First-principles data

When Cd2 S2 Se3 Zn3(11-20) (R3m, #160) (6.0 Å slab) is calculated with r²SCAN, the CBM depth below vacuum is 3.74 eV. When Mg1 Se2 Zr1(10-10) (P63/mmc, #194) (9.6 Å slab) is calculated with HSE, the computed band gap Eg is 0.00 eV. We ran r²SCAN+D3(BJ)-ATM on a neutral aluminum monovacancy (V(Al)) in Al2 Ga1 Y8 (P-1, #2) (cell size N_atoms = 33) and found that its electronic DOS in a window of about ±0.4 eV centered on the Fermi energy is 1.027 states/eV per atom. When beta-nickelous oxalate is calculated with MS1 (remark: not the ground state), the largest local magnetic moment (spin contribution) is 1.740 μB. We ran HSE on a film with its surfaces parallel to the (10-10) planes of Pt3 Sr2 Zn6 (~13 Å thick, indexed on the ordered crystal's axes, outermost Pt replaced by Au) and found that its electron work function is 3.44 eV. When the (100) surface of W5Ag (Cmmm) (9.1 Å film) is calculated with WC, the electronic DOS in a window of about ±0.2 eV centered on the Fermi energy is 1.018 states/eV per atom. When Ca2LaTaO6 (C2/m) is calculated with GGA-PBEsol, the direction-averaged hole mass mh (harmonic mean) is 2.181 m_0, the modulus of rigidity (Hill average) is 52.29 GPa, the modulus of elasticity (Hill average) is 139.3 GPa, the polycrystalline Poisson's ratio ν (Hill average) is 0.333 and the aggregate compressional wave velocity VP is 5.965 km/s. When Li1 Na1 O4 W1 (R3, #146) is calculated with GGA-PBEsol (remark: doubtful: the cell isn't fully relaxed), the average electronic part of the relative permittivity is 2.555, the mean long-wavelength refractive index is 1.598 and the signed birefringence (nε − nω) is 0.004. When La1 Pt1 Si2 (Cmcm, #63) is calculated with HSE, the incompressibility is 128 GPa. When Ir1 O4 Ti1 (I41md, #109) is calculated with r²SCAN, the a-axis length is 6.508 Å, the cell length c is 6.003 Å, the crystal density is 7.943 g/cc, the average distance from each atom to its closest neighbor is 1.938 Å and the minimum interatomic distance is 1.918 Å. When Cd1 Co2 F6(10-10) (P-31m, #162) (9.0 Å slab) is calculated with HSEsol, the CBM depth below vacuum is 3.45 eV. When scandium at the calcium position (Sc(Ca)) in ordered Ba0.5Ca0.5Te2 (P4/nbm, #125) (1 in every 8 substituted) is calculated with HSE, the computed largest gap near EF is 0.641 eV and the computed E_LUMO − E_HOMO is 0.000 eV.